r²SCAN gives monoclinic MgAs$_{2}$O$_{6}$ (C2/c, monoclinic) a compression modulus of 68 GPa.

r2SCAN+rVV10 gives rhombohedral Y$_{5}$Tl$_{2}$B$_{8}$ (R$\bar{3}$m, rhombohedral) a compression modulus of 122 GPa.

r²SCAN gives tetragonal Hf$_{4}$Si$_{3}$As$_{5}$ (P$\bar{4}$2m, tetragonal) a compression modulus of 129 GPa.

r2SCAN+rVV10 predicts that ilmenite-type zinc metagermanate has a compression modulus of 202 GPa.

r²SCAN gives ScPt7 (Fm-3m) a compression modulus of 242 GPa.

r2SCAN+rVV10 gives monoclinic CsY$_{30}$N$_{30}$ (C2/m, monoclinic) a compression modulus of 157 GPa.

r²SCAN predicts that monoclinic CsMn$_{3}$WSi$_{8}$O$_{24}$ (P2, monoclinic) has a compression modulus of 50 GPa.

r2SCAN+rVV10 predicts that rhombohedral SnCN$_{2}$ (R$\bar{3}$m, rhombohedral) has a compression modulus of 65 GPa.